Calculations on Mg2ZnSb2 [Ibam] with r2SCAN yield a stiffness coefficient c44 of 35.1 GPa, a stiffness coefficient c55 of 33.5 GPa and a stiffness coefficient c66 of 24.4 GPa.
With r²SCAN shifted to the HSE06 gap, we obtain for RbNaScF5 [C2/c] a refractive index at 5° from [001] at a wavelength of 589 nm of 1.39, an index of refraction for b-polarized light (589 nm) of 1.42 and a RI at 589 nm (almost normal to the bc plane) of 1.42.
With r²SCAN+U, we obtain for Mg3Ni3MnO8 [R-3m] a B0 of 168 GPa.
Calculations on K4SnSiSe6 [P1] with r²SCAN+rVV10 yield a Bader volume averaged over K sites of 22.5 Å3, a Bader volume averaged over Sn sites of 21.6 Å3, a Bader volume averaged over Si sites of 8.8 Å3 and a Bader volume averaged over Se sites of 42.6 Å3.
Calculations on ScMgIn6 [P4/mmm] with r2SCAN yield a Fermi-level DOS projected onto Sc 3d orbitals (per eV per Sc atom) of 1.14, a Fermi-level DOS projected onto In 5s orbitals (per eV per In atom) of 0.14 and a Fermi-level DOS projected onto In 5p orbitals (per eV per In atom) of 0.31.
With r²SCAN+rVV10, we obtain for KAsSe2 [Cc] an electron occupation of the 3p subshell per potassium atom of 6.0, a DOS-weighted average of E − E_VBM over occupied K 3p states of -13.01 eV, an electron occupation of the 4s subshell per arsenic atom of 1.8, a DOS-weighted average of E − E_VBM over occupied As 4s states of -10.34 eV, an electron occupation of the 4p subshell per arsenic atom of 2.9 and an electron occupation of the 4p subshell per selenium atom of 4.6.
With r2SCAN, we obtain for MnPd2Au [Fm-3m] a heat of formation of -0.34 eV per atom.
As measured, RhF3 (R-3c) has a formation enthalpy of -143.6 kcal/mol (298 K). With r2SCAN, we obtain for rhodium trifluoride [R-3c] a heat of formation of -1.81 eV per atom.
Calculations on NaGaSiSe4 [Cmcm] with r²SCAN+rVV10 yield a Bader volume averaged over Na sites of 9.4 Å3, a Bader volume averaged over Ga sites of 14.6 Å3, a Bader volume averaged over Si sites of 8.4 Å3 and a Bader volume averaged over Se sites of 36.2 Å3.
With r²SCAN+rVV10, we obtain for C5H7CdCl2N3O3 [P-1] an electron occupation of the 4d subshell per cadmium atom of 10, a DOS-weighted average of E − E_VBM over occupied Cd 4d states of -6.56 eV, an electron occupation of the 2p subshell per carbon atom of 2.2, a DOS-weighted average of E − E_VBM over occupied C 2p states of -5.62 eV, an electron occupation of the 2p subshell per oxygen atom of 4.8 and a DOS-weighted average of E − E_VBM over occupied O 2p states of -3.43 eV.
With r²SCAN+U, we obtain for 1:2 ordered perovskite barium cobalt tantalate a stiffness coefficient c11 of 269 GPa, a stiffness coefficient c12 of 96.4 GPa, a stiffness coefficient c13 of 86.8 GPa, a stiffness coefficient c33 of 287 GPa, a stiffness coefficient c44 of 68.6 GPa and a stiffness coefficient c14 of 14.6 GPa.
With r²SCAN+rVV10, we obtain for Cu2ZnGeTe4 [I-42m] an electron occupation of the 4p subshell per germanium atom of 2.4, an electron occupation of the 5s subshell per tellurium atom of 1.8, an occupied Te 5s band centre relative to EF of -11.92 eV, an electron occupation of the 5p subshell per tellurium atom of 4.6 and an occupied Te 5p band centre relative to EF of -3.45 eV.